{"compound": "the gas-phase reaction ReI2 → ReI + I", "method": "PBE0-D3(BJ)", "Re-I distance to the leaving ligand in the reactant [Å]": 2.604, "total Wiberg-Mayer bond order to the leaving ligand": 0.83, "relaxed force constant of the bond that breaks [N/m]": 183, "Bader charge on the leaving ligand in the reactant [e]": -0.42, "electronic dissociation energy to unrelaxed fragments [kJ/mol]": 361}